| Compound | Symmetry | Case | Functional | Remark | Result |
|---|---|---|---|---|---|
| trigonal InGaAl2N4 | P3m1, trigonal | C_N (site 7 of 8), sublattice concentration 1/24 | mTASK | doubtful | total spin moment per cell 1 Bohr magnetons; maximum local spin moment 0.340 Bohr magnetons |
| hexagonal HfPtAl | P-62c, hexagonal | Au_Pt (9-fold site), sublattice concentration 1/12 | DFT (r2SCAN) | - | N(E) within ~0.4 eV of E_F 0.340 states/eV per atom |